CoF3 in P4/mbm was studied in r2SCAN+U shifted to the HSE06 gap, where its zero-frequency electronic refractive index equals 1.62, its electronic dielectric constant equals 2.63, its RI at 589 nm equals 1.66, its double refraction at long wavelengths equals 0.051, its optical anisotropy Δn (589 nm) equals 0.058 and its Abbe value equals 20. In experiments on CoF3 (R-3c), the refractive index is 1.726 (at 589 nm, greatest principal value).
SnAgCa$_{2}$ in P4/mmm was studied in r²SCAN, where its hyperbolic window width equals 0.14 eV and its absorptive part ε$_{2}$ of the interband dielectric function averaged from 800 to 2500 nm equals 30.
KFe$_{3}$S$_{2}$O$_{14}$H$_{6}$ in R$\bar{3}$m was studied in r2SCAN+U, where its m$_{e}$* equals 4.80 m_0.
Within r²SCAN, Rh$_{3}$Co$_{2}$Ca$_{2}$B$_{4}$ in Fmmm is found to have an E$_{form}$ of -0.52 eV per atom.
Zr12Co5Bi in Immm was studied in r²SCAN, where its principal EFG component V$_{zz}$ at the Bi site equals -8.73 ×10²¹ V/m², its asymmetry parameter of the electric field gradient at Bi equals 0.30, its modulus of the bismuth nuclear quadrupole coupling e²Qq/h equals 89.0 MHz and its highest zero-field quadrupole resonance frequency of the Bi nuclei equals 14.7 MHz.
FeCo$_{4}$CuSe$_{8}$ in F$\bar{4}$3m was studied in r²SCAN, where its density of states effective mass for electrons equals 13 m_0, its effective density of states for electrons at T = 300 K equals 1.2e+21 per cm³, its separation between the lowest conduction band and the next one of the same spin equals 0.00 eV, its m$_{h}$ equals 4.2 m_0, its hole density-of-states effective mass equals 6.5 m_0 and its valence band effective density of states N$_{v}$ at 300 K equals 4.2e+20 per cm³.
MoTiBa$_{2}$O$_{6}$ in I4/mmm was studied in r2SCAN+U, where its E$_{form}$ equals -3.02 eV per atom.
RuCoSb$_{6}$ in C2/m was studied in r²SCAN, where its ρλ along the worst axis equals 42.4 ×10⁻¹⁶ Ω m².
Ga$_{4}$Mg$_{3}$Y$_{2}$ in Cmce was studied in r²SCAN, where its mean Bader charge on yttrium atoms equals 1.49 e, its mean Bader charge on magnesium atoms equals 1.44 e and its mean Bader charge on gallium atoms equals -1.83 e.
Zr$_{3}$Gd$_{4}$O$_{12}$ in P$\bar{1}$ was studied in r²SCAN, where its mean Bader charge on gadolinium atoms equals 2.15 e, its mean Bader charge on zirconium atoms equals 2.66 e and its mean Bader charge on oxygen atoms equals -1.38 e.
Within r²SCAN, Co$_{10}$FeMn$_{4}$Si$_{5}$ in R$\bar{3}$m is found to have a slope of ln(magnetic moment) vs. ln(volume) of 0.27 and a K of 236 GPa.
Ag$_{7}$SrF$_{12}$ in Cm was studied in r²SCAN, where its E$_{form}$ equals -1.66 eV per atom.
CaGa$_{2}$O$_{7}$B$_{2}$ in R32 was studied in r²SCAN, where its first-order pressure coefficient of the electronic gap equals 37.4 meV/GPa, its calculated hydrostatic deformation potential of the gap (dE_g/dlnV) equals -3.86 eV, its calculated slope of the minimum direct gap vs. ln(V/V$_{0}$) equals -3.96 eV and its K equals 103 GPa.
PtCuBi$_{2}$O$_{6}$ in P2$_{1}$/c was studied in r²SCAN, where its d$_{NN}$(Cu–O) equals 1.94 Å, its d$_{NN}$(Pt–O) equals 2.02 Å and its d$_{NN}$(Bi–O) equals 2.24 Å.
Within r2SCAN+rVV10, AlTlLi$_{2}$Te$_{4}$ in I$\bar{4}$ is found to have an energy above hull (E$_{hull}$) of 44 meV per atom, a crystal binding energy relative to isolated atoms of 3.09 eV per atom, a crystal density of 4.96 g/cm^3 and a ΔE$_{f}$ with SOC of -0.669 eV per atom.
AcO$_{2}$H$_{2}$I in P2$_{1}$/m was studied in r2SCAN+rVV10, where its atomic volume equals 16.7 Å³/atom.